Calculated properties

- K2ThSeS2 in C2/m: r2SCAN+rVV10 avg. Bader charge (K) 0.81 e, avg. Bader charge (Th) 2.34 e, avg. Bader charge (Se) -1.30 e, avg. Bader charge (S) -1.32 e
- Sr3W2N6 in I4/mmm: r2SCAN avg. Bader charge (Sr) 1.52 e, avg. Bader charge (W) 2.41 e, avg. Bader charge (N) -1.56 e
- Sr3ScRhO6 in #167: r2SCAN avg. Bader charge (Sr) 1.58 e, avg. Bader charge (Sc) 2.00 e, avg. Bader charge (Rh) 1.20 e, avg. Bader charge (O) -1.32 e
- SrFeRuAs2 in #119: r2SCAN avg. Bader charge (Sr) 1.44 e, avg. Bader charge (Fe) 0.53 e, avg. Bader charge (Ru) -0.28 e, avg. Bader charge (As) -0.84 e
- NbCoIrGa in #119: r2SCAN avg. Bader charge (Nb) 1.35 e, avg. Bader charge (Co) -0.23 e, avg. Bader charge (Ir) -1.39 e, avg. Bader charge (Ga) 0.27 e
- Ni4Cu2Al in #11: r2SCAN avg. Bader charge (Ni) -0.36 e, avg. Bader charge (Cu) -0.26 e, avg. Bader charge (Al) 1.96 e
- EuIn2 in #194: r2SCAN avg. Bader charge (Eu) 1.20 e, avg. Bader charge (In) -0.60 e
- Nb3Rh4Pd in #51: r2SCAN avg. Bader charge (Nb) 1.16 e, avg. Bader charge (Rh) -0.76 e, avg. Bader charge (Pd) -0.47 e
- TiCu2 in #139: r2SCAN avg. Bader charge (Ti) 1.32 e, avg. Bader charge (Cu) -0.66 e
- La2MgRh4P3 in P-4m2: r2SCAN avg. Bader charge (La) 1.55 e, avg. Bader charge (Mg) 1.56 e, avg. Bader charge (Rh) -0.68 e, avg. Bader charge (P) -0.65 e
- MnHfN2 in I41/amd: r2SCAN avg. Bader charge (Mn) 1.32 e, avg. Bader charge (Hf) 2.37 e, avg. Bader charge (N) -1.85 e
- Ta2PdSe2S4 in #12: r2SCAN+rVV10 avg. Bader charge (Pd) 0.21 e, avg. Bader charge (Ta) 2.02 e, avg. Bader charge (Se) -0.53 e, avg. Bader charge (S) -0.80 e
- Y5GeS5 in #12: r2SCAN avg. Bader charge (Y) 1.88 e, avg. Bader charge (Ge) -2.09 e, avg. Bader charge (S) -1.46 e
- Na3BaSr2As2P in Amm2: r2SCAN+rVV10 avg. Bader charge (Na) 0.77 e, avg. Bader charge (Ba) 1.22 e, avg. Bader charge (Sr) 1.38 e, avg. Bader charge (As) -2.07 e, avg. Bader charge (P) -2.15 e
- Mg3Pt4Ga4 in #71: r2SCAN avg. Bader charge (Mg) 1.62 e, avg. Bader charge (Pt) -1.71 e, avg. Bader charge (Ga) 0.49 e
- Sr3Ag8Al3 in #12: r2SCAN avg. Bader charge (Sr) 1.39 e, avg. Bader charge (Ag) -0.84 e, avg. Bader charge (Al) 0.86 e
- Ba2Mg6Si3 in #189: r2SCAN avg. Bader charge (Ba) 1.19 e, avg. Bader charge (Mg) 1.25 e, avg. Bader charge (Si) -2.85 e
- K2Se3 in Cmc21: r2SCAN+rVV10 avg. Bader charge (K) 0.80 e, avg. Bader charge (Se) -0.54 e
- Rb2SnTe2S in P-1: r2SCAN+rVV10 avg. Bader charge (Rb) 0.81 e, avg. Bader charge (Sn) 1.12 e, avg. Bader charge (Te) -0.86 e, avg. Bader charge (S) -1.01 e
- Zn3BeO4 in #31: r2SCAN avg. Bader charge (Zn) 1.28 e, avg. Bader charge (Be) 1.76 e, avg. Bader charge (O) -1.40 e
- BaCuSnP in #129: r2SCAN+rVV10 avg. Bader charge (Ba) 1.26 e, avg. Bader charge (Cu) 0.22 e, avg. Bader charge (Sn) -0.39 e, avg. Bader charge (P) -1.10 e
- Y3Ag2Al9 in Immm: r2SCAN avg. Bader charge (Y) 1.53 e, avg. Bader charge (Ag) -1.81 e, avg. Bader charge (Al) -0.11 e
- Ti6MoRh5 in Cmmm: r2SCAN avg. Bader charge (Ti) 1.40 e, avg. Bader charge (Mo) -0.89 e, avg. Bader charge (Rh) -1.51 e
- Ca2LaRh9 in R-3m: r2SCAN avg. Bader charge (Ca) 1.35 e, avg. Bader charge (La) 1.59 e, avg. Bader charge (Rh) -0.48 e
- Na2Ni2FeO6 in #12: r2SCAN+U avg. Bader charge (Na) 0.88 e, avg. Bader charge (Ni) 1.44 e, avg. Bader charge (Fe) 1.94 e, avg. Bader charge (O) -1.10 e
- Bi4Te3Se3 in Cm: r2SCAN+rVV10 avg. Bader charge (Bi) 0.94 e, avg. Bader charge (Te) -0.43 e, avg. Bader charge (Se) -0.82 e
- Mn4GeSe8 in #166: r2SCAN avg. Bader charge (Mn) 1.17 e, avg. Bader charge (Ge) 0.84 e, avg. Bader charge (Se) -0.69 e
- Sc4Rh2CuZn in #166: r2SCAN avg. Bader charge (Sc) 1.53 e, avg. Bader charge (Rh) -2.04 e, avg. Bader charge (Cu) -1.12 e, avg. Bader charge (Zn) -0.94 e
- Y5TiN6 in C2/m: r2SCAN avg. Bader charge (Y) 1.91 e, avg. Bader charge (Ti) 1.96 e, avg. Bader charge (N) -1.92 e
- BaRh in #166: r2SCAN+rVV10 avg. Bader charge (Ba) 0.86 e, avg. Bader charge (Rh) -0.86 e
- C15H21Br3 in #146: r2SCAN+rVV10 avg. Bader charge (C) -0.01 e, avg. Bader charge (H) 0.03 e, avg. Bader charge (Br) -0.21 e
- La5Pt4Au in #71: r2SCAN avg. Bader charge (La) 1.56 e, avg. Bader charge (Pt) -1.62 e, avg. Bader charge (Au) -1.33 e